First-principles data

| Compound | Space group | System | Method | Calculated VBM–CBM gap [eV] |
|---|---|---|---|---|
| selenium dioxide | P2₁2₁2₁, #19 | +2.4% shear strain between [100] and [001] | HSE06+D3 | 4.75 |